Within DFT-HSE06, C on O's site in alpha-Al2O3 [R-3c] (charge -1, spin 1/2, about C2 symmetry, nucleus: Al with 5 O at 1.87 to 2.10 Å and 1 C at 1.96 Å, 1.96 Å from the atom with the most spin, mean of 2 alike) (remark: the isotropic part lacks core polarization) is found to have an isotropic hyperfine parameter a for ²⁷Al of 58.1 MHz and a b(²⁷Al) = (A∥ − A_iso)/2 of 6.45 MHz.
Within PBE0-D3(BJ)//ωB97X-D3(BJ), the gas-phase dissociative ionization e⁻ + IrCp(SMe2) → Ir(SMe2) + Cp⁺ + 2 e⁻ (remark: not checked against measurements; a ground state's spin is unsure) is found to have a thermochemical threshold at 0 K of 11.73 eV.
the N + Al system (two neutral atoms in free space) (lowest electronic state found, relative to the separate atoms) was studied in scalar-relativistic PBE0 (remark: not checked against measurements), where its E_int at R = 1.3 Å equals 2.458 eV, its E_int at R = 1.4 Å equals 0.116 eV and its E_int at R = 1.5 Å equals -1.258 eV.
Within transition-state theory on r2SCAN+rVV10, the reaction [C2H3O2]* + Ru(acac)3 → acac* + [C2H3O2]Ru(acac)2 (Ru(acac)3 = tris(acetylacetonato)ruthenium) at a full inhibitor layer of acetic acid (bound by AcOH + OH* → C2H3O2* + H2O; 3.4 per nm²), less one molecule per cell, on OH-terminated amorphous SiO₂ (4.1 OH nm⁻²) (1.45 nm² cell, gas at 10 Pa) (remark: not checked against measurements; crowded by its periodic images; one patch of a glass that a learned potential made; the slab has a lower form; with estimated vibrations) is found to have a log10(ν / s⁻¹) of the reaction out of the adsorbed state at 250 °C of 10.5 and a log10 of the surface reaction rate constant relative to the adsorbed state, k in s⁻¹, T = 250 °C of -11.6.
Within RPBE//rev-vdW-DF2, the reaction H2O* + O* → 2 OH* on Ru/Si-terminated CsCl-type RuSi(110) is found to have an activation barrier with respect to the separately adsorbed reactants of 0.35 eV.
Within optB88-vdW//r2SCAN+rVV10, the reaction [C5HF6O2]* + HfCl4 → Cl* + [C5HF6O2]HfCl3* at a full inhibitor layer of hexafluoroacetylacetone (enol) (bound by Hhfac → C5HO2F6* + ½ H2; 2.5 per nm²) on bare Ru(0001) (1.57 nm² cell) (remark: not checked against measurements; from a constrained structure, not a true saddle; the top may be a constrained point on the way into the layer) is found to have a TS energy relative to separated reactants of 0.38 eV.
An O atom (neighbours In at 2.15 Å (which has 6 O), In at 2.15 Å (5 O), In at 2.22 Å (6 O), In at 2.60 Å (5 O)) in In₂O₃ in the amorphous state (defect-free, quenched sample 1, 1 eV broadening, energy scale calibrated to ZnO's measured peak) was studied in LAK with a full core hole on r2SCAN geometries (remark: such values missed their lab check; a learned potential made the glass), where its X-ray absorption onset E_onset at the O K edge (0.25 Mb criterion) equals 531.21 eV, its absorption-weighted mean photon energy ⟨E⟩ at the O K edge from 528 to 548 eV equals 537.78 eV, its photon energy of the 1st of 3 absorption maxima at the oxygen K edge equals 532.8 eV, its O K-edge photoabsorption peak location (no. 2 of 3) equals 536.9 eV and its oxygen K-edge NEXAFS peak position (3rd peak out of 3) equals 539.5 eV.
Mo(C6H6)2 adsorbed on a full inhibitor layer of aniline (bound by aniline → C6H6N* + ½ H2; 2.0 per nm²), less one molecule per cell, on pristine W(110) (1.48 nm² cell, gas at 10 Pa) was studied in transition-state theory on r2SCAN+rVV10 (remark: not checked against measurements; a structure isn't fully relaxed; with estimated vibrations), where its log10 of the equilibrium fractional coverage by the intact molecule at 250 °C, ignoring reactions equals 0.0.
Within transition-state theory on optB88-vdW//r2SCAN+rVV10, the reaction [C2H3O2]* + Hf(NMe2)4 → NMe2* + [C2H3O2]Hf(NMe2)3 (Hf(NMe2)4 = tetrakis(dimethylamido)hafnium) at a full inhibitor layer of acetic acid (bound by AcOH + OH* → C2H3O2* + H2O; 3.4 per nm²), less one molecule per cell, on amorphous WO3 with 4.1 OH per nm² (a model of tungsten's native oxide) (1.46 nm² cell, gas at 10 Pa) (remark: not checked against measurements; from a constrained structure, not a true saddle; may be too low, as electrons probably enter the slab's coarsely sampled conduction band; one patch of a glass that a learned potential made; with estimated vibrations) is found to have a log10(r_net / s⁻¹) per site at 150 °C, competing reactions neglected of -6.8, a log10(r_net / s⁻¹) per site at 250 °C, competing reactions neglected of -5.8 and a log10(r_net / s⁻¹) per site at 350 °C, competing reactions neglected of -5.7.
the Se + Re system (two neutral atoms in free space) (lowest electronic state found) was studied in scalar-relativistic r2SCAN, where its ε_HOMO(R = 1.4 Å) equals -4.60 eV, its ε_HOMO(R = 1.5 Å) equals -4.28 eV, its ε_HOMO(R = 1.6 Å) equals -4.13 eV, its ε_HOMO(R = 1.8 Å) equals -4.42 eV, its ε_HOMO(R = 2 Å) equals -4.73 eV and its ε_HOMO(R = 2.2 Å) equals -5.01 eV.
An O atom (bonded to 2 In and 1 Ga; 3.20 Å from the defect) at an O vacancy holding one H (charge +1; as H on metal; the missing O was bonded to 3 In; nearest metals In at 2.0 Å, In at 2.2 Å, In at 2.3 Å, Ga at 3.2 Å and Zn at 3.6 Å) in amorphous InGaZnO4 of low density (4.75 g/cm³) was studied in DFT-r2SCAN (remark: not checked against measurements; a learned potential made the glass; without the cell's charged background, about 0.2 eV higher per unit of positive charge; with the core hole its sign may differ), where its initial-state oxygen 1s core-electron binding energy minus its mean value in the film without defects equals -0.36 eV and its O 1s binding energy shift without final-state effects, relative to the same atom in the absence of the defect equals 0.19 eV.
The O_N-F_O complex in sinoite (Si₂N₂O) (in its lowest form at each charge) was studied in DFT-r2SCAN (remark: not checked against measurements), where its P_min (q = 0), lowest principal value of the elastic dipole tensor Pij (P > 0 for expansion) equals -11.4 eV, its middle principal value of the elastic dipole tensor Pij at q = 0 (positive = expands the crystal) equals -5.3 eV and its highest principal component of the elastic dipole tensor, P_max (charge state 0, positive for expansion of the host) equals 7.0 eV.
Within DFT-r2SCAN, a Ga atom (bonded to 4 O; to 5 O without the defect; 2.19 Å from the defect) at an O vacancy holding one H (charge +1; as H on metal; the missing O was bonded to 2 In, 1 Ga and 1 Zn; nearest metals In at 1.8 Å, Zn at 2.2 Å, Ga at 2.2 Å, In at 2.5 Å and Zn at 3.4 Å) in a-In–Ga–Zn–O with cation ratio In:Ga:Zn = 1:3:6 (remark: not checked against measurements; a learned potential made the glass; includes a lasting rearrangement of the glass; without the cell's charged background, about 0.2 eV higher per unit of positive charge; with the core hole its sign may differ) is found to have an initial-state gallium 1s core-electron binding energy minus its mean value in the film without defects of -0.01 eV and a Ga 1s binding energy shift without final-state effects, relative to the same atom in the absence of the defect of 0.40 eV.
Within scalar-relativistic r2SCAN, the V + I system (two neutral atoms in free space) (lowest electronic state found, head-on collision, by centre-of-mass energy) (remark: not checked against measurements) is found to have a classical turning point at 300 eV of 0.870 Å, a classical turning point at 1000 eV of 0.615 Å and a classical turning point at 3000 eV of 0.4331 Å.
Within r2SCAN+rVV10 with PBEsol's Born charges and ε∞, Ruddlesden-Popper-type Sr₂ZrO₄ ((001) film at 0% biaxial strain, space group P42/ncm, the ideal Ruddlesden-Popper cell's axes a ≤ b, single domain at 0 K and fixed strain) (remark: not checked against measurements) is found to have an out-of-plane dielectric constant between fields of ±1 MV/cm of 14.9, an induced out-of-plane polarisation at a field of 1 MV/cm of 1.23 μC/cm2 and an energy density ∫E dP on charging to 1 MV/cm along the surface normal of 0.62 J/cm³.
Within ωB97X-D3(BJ), gaseous ICN⁺ (doublet, cation of: cyanogen iodide) is found to have a Hirshfeld atomic charge of I of 0.89 e, a Hirshfeld atomic charge of C of 0.09 e, a Hirshfeld atomic charge of N of 0.02 e, an unpaired spin population on iodine from Hirshfeld analysis of 0.71, an unpaired spin population on carbon from Hirshfeld analysis of -0.01 and an unpaired spin population on nitrogen from Hirshfeld analysis of 0.30.
Within DD-r2SCAN, Ag on Si's site in β-Si3N4 [P63/m] (in its lowest form at each charge) (remark: not checked against measurements) is found to have a P_min (q = -3, EF at VBM), lowest principal value of the elastic dipole tensor Pij (P > 0 for expansion) of 18.5 eV, a P2 (principal elastic dipole components ordered P1 ≤ P2 ≤ P3, positive = expansive), q = -3, EF = E_VBM of 32.5 eV and an elastic dipole tensor, max. principal value (q = -3, EF at VBM, > 0 for expansion) of 33.2 eV.
Within r2SCAN ΔSCF, an O atom (neighbours Ga at 1.84 Å (which has 4 O), Ga at 1.87 Å (4 O), Ga at 1.93 Å (5 O)) in amorphous oxide of Ga and Zn in the atomic ratio 5:1 (defect-free, quenched sample 2) (remark: not checked against measurements; a learned potential made the glass) is found to have an O 1s BE shift vs. mean O BE of the defect-free film of 0.10 eV.
Within r2SCAN+rVV10, the band of the torsion of CH3 bonded to C (mixed with the Hf-N stretch of N bonded to two C and Hf; torsion of CH3 bonded to N; one mode per cell) at the reacting site after the step Si-H* + Hf(NEtMe)4 → Si-Hf(NEtMe)3* + HNEtMe on Si(111), with one H on each top Si atom (1.2 nm² cell) (remark: not checked against measurements; this method's intensities are noisy on Si and Ge, and weak ones by twofold or more; the product may have lower forms) is found to have an IIR per cell (E ⊥ surface) of 0.2 km/mol.
The reaction SiH4(g) + H* → SiH3* + H2(g) (exchange with a surface group; the molecule's Si atom gives one of its own H atoms to the leaving group, and takes the surface's) at a surface In atom on H-covered InN(0001) (H on three top atoms in four, 1.30 nm² cell) was studied in ωB97M-V//r2SCAN+rVV10 (remark: not checked against measurements; the saddle covers only part of the step), where its surface reaction barrier from the adsorbed reactant, E_act equals 1.30 eV, its transition state energy with respect to the isolated reactants equals 0.75 eV and its Ea,rev (from adsorbed products) equals 1.29 eV.
Within r2SCAN+rVV10, TiO₂ (anatase) ((101) film at -3% biaxial strain, space group C2/m) (remark: not checked against measurements) is found to have a relative contribution of O orbitals to the VB edge of 0.97 and a fraction of Ti character at the bottom of the conduction band of 0.97.
gaseous SiF2(OtBu) (name: (tert-butoxo)difluorosilicon) was studied in r2SCAN-D4//ωB97X-D3(BJ) (remark: not checked against measurements), where its ionisation energy (vertical) equals 8.90 eV, its adiabatic IE equals 7.53 eV, its electron affinity at the fixed neutral geometry equals 0.84 eV, its electron affinity E(optimized neutral) − E(optimized anion) equals 1.73 eV and its E(neutral) − E(anion) at the anion's equilibrium geometry equals 2.63 eV.
Within r2SCAN+rVV10, Y-Nb co-doped m-Hf₀.₅Zr₀.₅O₂ (P21/c), 12.5 cat% Y and 12.5 cat% Nb (stress-free, one quasi-random Hf12Zr12Y4Nb4O64 cell) (remark: not checked against measurements) is found to have an average ion-clamped dielectric constant ε∞ of 4.86.
the gas-phase reaction Ir(Me-amd)(cod) + H2 → IrH(cod) + HMe-amd (Me-amd: N,N'-dimethylacetamidinato, cod: 1,5-cyclooctadiene) was studied in PBE0-D3(BJ) (remark: not checked against measurements), where its reaction enthalpy at 298 K equals 159.6 kJ/mol and its reaction entropy at 298 K and 1 bar equals 70 J/(mol K).